First-principles data

| compound | symmetry | case | theory | remark | result |
|---|---|---|---|---|---|
| TiAgZnGa | P4mm | - | HISS | - | calculated bandgap 0.0 eV |
| ordered AlP$_{0.4}$As$_{0.6}$ | Cm, monoclinic | - | r2SCAN | - | harmonic mean of the directional hole effective masses 0.337 m_0 |
| Sr2Cu2ZnO2Se2 | I4/mmm | - | PBEsol | - | frequency of the lowest Γ-point optical mode (negative values denote imaginary frequencies) 42.64 cm^-1 |
| PdGe$_{2}$ | Pnnm, orthorhombic | - | PBEsol | - | mean atomic volume 17 Å³/atom |
| Ti$_{2}$Ta$_{4}$C$_{3}$ | P31m, trigonal | - | SevenNet-l3i5 (machine-learned potential) | doubtful: the cell is unstable against strain in DFT | compression modulus 206 GPa |
| Fe2Pd4CuPt | Cmmm | at 16 GPa | AM05 | - | net spin moment 0.9 μB/atom |
| TaAuO$_{3}$ | R$\bar{3}$c, rhombohedral | - | N12 | - | mean atomic volume 12 Å³/atom |
| SnF2Cl2 | P2/c | at 4.5 GPa | HSE06+D3(BJ) | - | frequency of the lowest Γ-point optical mode (negative values denote imaginary frequencies) 73.12 cm^-1 |
| V$_{2}$Ba$_{2}$O$_{7}$ | C2/m, monoclinic | - | PBEsol | - | mean atomic volume 18 Å³/atom |
| ZrSc$_{4}$Al | P4/mmm, tetragonal | - | PBEsol | - | calculated bandgap 0.0 eV |
| Cd3Zn2Se3Te2 | Cm | - | N12 | - | ΔH$_{f}$ -0.5 eV/atom |
| ordered Cd$_{0.4}$Hg$_{0.6}$Se | R3m, rhombohedral | - | PBEsol+D3(BJ) | - | mean atomic volume 28 Å³/atom |
| Rb$_{2}$Mg$_{2}$SbBi | P4mm, tetragonal | - | PBEsol | without LO-TO splitting | highest-frequency Γ mode without LO–TO splitting 251 cm^-1 |
| TaLi$_{7}$O$_{6}$ | R3, rhombohedral | +2.4% biaxial (0001) strain at constant perpendicular cell length | r2SCAN | - | mean nearest-neighbour (NN) spacing 1.958 angstrom; shortest bond length from Ta to its first coordination sphere 1.990 angstrom; maximum first-shell Ta–neighbour separation r$_{max}$ 2.045 angstrom |
| PtPdGeSi | Pmc2$_{1}$, orthorhombic | - | PBEsol | without LO-TO splitting | highest-frequency Γ mode without LO–TO splitting 371 cm^-1 |
| SnInCuMg | P3m1, trigonal | - | r2SCAN+SOC | doubtful | mean Fermi speed 9.467 10⁵ m/s |
| ordered Mg$_{0.25}$Hg$_{0.75}$S | P$\bar{4}$3m, cubic | - | LDA | - | CBM effective mass 0.07 m_0 |
| VWN | P2/m, monoclinic | - | mBEEF | doubtful: it includes the strain energy of another functional's geometry | ΔH$_{f}$ -0.4 eV/atom |
| Y$_{4}$ZnSe$_{7}$ | Cm, monoclinic | - | revPBE0 | - | calculated minimum direct band gap 2.558 eV |
| PtNiF$_{6}$ | R$\bar{3}$, rhombohedral | -1.5% biaxial strain parallel to (10$\bar{1}$0) | B1WC | - | calculated bandgap 3.7 eV |
| Pd$_{4}$S | P$\bar{4}$2$_{1}$c, tetragonal | uniaxial ε_[100] = +3.6%, ε$_{⊥}$ = 0 | PBEsol | - | frequency of the lowest Γ-point optical mode (negative values denote imaginary frequencies) 55.84 cm^-1 |
| MgAgPdPt | Pmmm, orthorhombic | - | vdW-DF2 | - | frequency of the lowest Γ-point optical mode (negative values denote imaginary frequencies) 75.54 cm^-1 |
| InPd$_{3}$ | Pm$\bar{3}$m, cubic | +0.8% uniaxial deformation along [110] | r2SCAN | - | mass per unit volume 11.25 g/cm^3; mean nearest-neighbour (NN) spacing 2.823 angstrom; shortest bond length from Pd to its first coordination sphere 2.823 angstrom; maximum first-shell Pd–neighbour separation r$_{max}$ 2.850 angstrom; mean transverse strain ε$_{trans}$ -0.310 % |
| Ga$_{3}$AlP$_{2}$As$_{2}$ | P3m1, trigonal | at 4 GPa | PET-MAD-S 1.6 (machine-learned potential) | - | mean atomic volume 21 Å³/atom |
| Rh$_{2}$ScCa | P4/mmm, tetragonal | - | PBEsol | without LO-TO splitting | highest-frequency Γ mode without LO–TO splitting 286 cm^-1 |
| Rb2PdAsP | P21/m | -1.2% biaxial strain in the (001) plane | r2SCAN | - | strain energy 0.791 meV/atom; average in-plane stress (σ$_{xx}$ + σ$_{yy}$)/2 (tensile > 0) -0.363 GPa |
| AlLa$_{3}$S | Pm$\bar{3}$m, cubic | - | HSE06 | without LO-TO splitting | highest-frequency Γ mode without LO–TO splitting 367 cm^-1 |
| CdSrH$_{2}$O$_{2}$F$_{2}$ | Pm, monoclinic | at the lattice parameters of CaCdH$_{2}$O$_{2}$F$_{2}$ | r2SCAN+D3(BJ)-ATM | - | frequency of the lowest Γ-point optical mode (negative values denote imaginary frequencies) 43.50 cm^-1; average high-frequency dielectric constant 2.623; static refractive index n(0) averaged over directions 1.619 |
| ZnMg$_{6}$Se$_{3}$Te$_{4}$ | R3m, rhombohedral | - | vdW-DF-cx | - | calculated bandgap 1.7 eV |
| Li2MgGeSe2S2 | C2 | - | r2SCAN | - | mean nearest-neighbour (NN) distance of sulfur for a coordination number of 4 2.410 angstrom; mean nearest-neighbour (NN) distance of selenium for a coordination number of 4 2.504 angstrom |
| Co$_{2}$SrGeP | I4mm, tetragonal | - | r2SCAN+rVV10 | - | density of states within about 0.2 eV of the Fermi energy 0.461 states/eV per atom |
| GaZnScGe | Pmmm, orthorhombic | - | PBEsol | - | ΔH$_{f}$ -0.5 eV/atom |